According to r2SCAN, infinite-layer CuO2Sr has a formation energy of -1.93 eV per atom.
According to revTPSS, D023 hafnium trialuminide [I4/mmm, tetragonal] has a volume of 16.8 Å³ per atom.
At the r2SCAN level, Ba3Au on amorphous ZrO2 (remark: a learned potential made the glass) shows a work function of the parted electrode of 2.38 eV.
At the r2SCAN+rVV10 level, tetragonal YPO4 (110)/cubic PbS (100) shows a work of separation of 0.389 J/m², a shortest distance across of 2.70 Å and an interface dipole of 0.395 eV.
According to r2SCAN+rVV10 with HSE06 band edges, Fm-3m RbCl(100) on Fm-3m KCl(100) has a valence offset (film less substrate) of 0.0813 eV and a conduction offset (film less substrate) of -0.221 eV.
At the r2SCAN+rVV10 level, rhombohedral AlF3 (10-11)/orthorhombic Ge2ON2 (110), lattice match 2 shows a work of separation of 1.03 J/m², a shortest distance across of 1.79 Å and an interface dipole of 2.93 eV.
At the r2SCAN+rVV10 with HSE06 band edges level, Fm-3m SrS(100) on F-43m CdS(110) shows a valence offset (film less substrate) of 0.318 eV and a conduction offset (film less substrate) of 1.62 eV.
According to r2SCAN with HSE06 band edges, CaSi/In2AsP (001) (remark: this method failed a lab check: a barrier's change between two contacts on one III–V crystal; this method failed a lab check: a barrier's change between two nitrides or other such compounds on Si or Ge) has an electron barrier of -0.454 eV and a hole barrier of 1.21 eV.
According to r2SCAN+rVV10, rhombohedral LaAlO3 (01-12)/kesterite Cu2ZnSnS4 (100) has a shortest distance across of 1.67 Å.
At the r2SCAN+rVV10 with HSE06 band edges level, a cubic KMgF3 (110)/orthorhombic Sr3GeO (100) stack shows a valence offset (film less substrate) of -8.66 eV and a conduction offset (film less substrate) of 0.476 eV.
At the r2SCAN+rVV10 level, hexagonal Ti (0001)/cubic BAs (111)A, lattice match 2 (remark: this method failed a lab check: work of separation) shows a work of separation of 4.10 J/m².
At the HSE06 + spin-orbit coupling level, an InAs/InxAl1−xAs (x = 0.5) heterostructure on a (001) In0.75Al0.25As substrate shows an electron barrier from the first layer into the second of 0.658 eV, a hole barrier from the first layer into the second of 0.276 eV, a calculated first layer's gap of 0.316 eV and a calculated second layer's gap of 1.25 eV.
According to r2SCAN+rVV10 with HSE06 band edges, a cubic MgAl2O4 (110)/orthorhombic CaZrO3 (001) stack has a valence offset (film less substrate) of -0.447 eV and a conduction offset (film less substrate) of 1.19 eV.
According to r2SCAN+rVV10 with HSE06 band edges, a tetragonal ZrO2 (100)/tetragonal MnO2 (100) stack has a valence offset (film less substrate) of 0.256 eV and a conduction offset (film less substrate) of 4.17 eV.
According to r2SCAN+rVV10 with HSE06 band edges, cubic SrTiO3 (100) covered by tetragonal CuMnAs (001) (remark: this method failed a lab check: a barrier's change between two metals on one substrate) has an electron barrier of 0.275 eV and a hole barrier of 3.06 eV.
According to r2SCAN with HSE06 band edges, a film of Pt3Ba on amorphous Al2O3 (remark: a learned potential made the glass; doubtful) has a hole barrier of 4.69 eV.